First-principles data

BeHgGeTe4 (space group I-4, No. 82) / HISS / volume per atom: 30.0 A^3/atom
Zr2MoRh (space group P4/mmm, No. 123) / r2SCAN / D_calc: 8.758 g/cc / mean NN distance: 2.862 Å / lattice parameter a: 3.306 Å / c lattice constant: 6.614 Å / average Rh-site bond length (14 nearest neighbors): 3.055 Å
Ca4MgTe4S (space group Immm, No. 71) / LDA / harmonic mean of the directional hole effective masses: 0.519 m_0
CsRbH4N2 (space group Pm, No. 6) / r2SCAN / volume per atom: 16.6 A^3/atom
KGaH2 (space group Cmcm, No. 63) / PET-OMAD-S (machine-learned potential) / volume per atom: 17.7 A^3/atom
Ta2VCo2Cu (space group C2/m, No. 12) / PBEsol+SOC / density of states N(E) averaged over approximately EF ± 0.2 eV: 1.137 states/eV per atom
Al6P5As (space group C222), at 1 GPa / PBEsol / lowest zone-center optical phonon frequency (negative if imaginary): 105.4 cm^-1 / average κL at 300 K: 39.23 W/(m·K) / κl,avg (300 K, no isotope scattering): 39.23 W/(m·K)
YNbP2 (space group R-3m, No. 166) / PET-MAD-S 1.6 (machine-learned potential) / volume per atom: 19.0 A^3/atom